DFT results

* P6_3/mmc molybdenum disulfide (0001) with a Pa-3 SrN2O6(111) overlayer: r2SCAN+rVV10 with HSE06 band edges valence band offset of SrN2O6 with respect to MoS2 -4.04 eV, conduction band offset of SrN2O6 with respect to MoS2 0.296 eV
* junction between β-Al1.5In0.25Ga0.25O3 and β-(AlxGa1−x)2O3 (x = 0.25) grown on β-Al0.5Ga1.5O3(001): a dielectric-dependent hybrid+SOC conduction band offset of β-Al0.5Ga1.5O3 with respect to β-Al1.5In0.25Ga0.25O3 -0.471 eV, calculated band gap Eg of β-Al1.5In0.25Ga0.25O3 6.31 eV, calculated band gap Eg of β-Al0.5Ga1.5O3 5.55 eV
* PtSeTe/tungsten ditelluride bilayer: HSE06 with r2SCAN's spin-orbit shift calculated band gap Eg of WTe2 1.14 eV, calculated band gap Eg of PtSeTe 1.13 eV
* Fm-3m gold(111)/Cm ScAl3N4(010) [wurtzite (11-20)] interface: r2SCAN+rVV10 with HSE06 band edges (remark: this method failed a lab check: a barrier's change between two metals on one substrate) electron Schottky barrier 2.81 eV, hole Schottky barrier 2.23 eV